Simulation summary

Crystal & Functional & Remark & E$_{form}$ (ref. CH$_4$(g), H$_2$O(g), H$_2$(g)) [eV] \\
\hline
CHCCHCHCO adsorbed on Pt(111) & r²SCAN+rVV10//rev-vdW-DF2 & the same calculation in rev-vdW-DF2 missed its lab check & 5.97 \\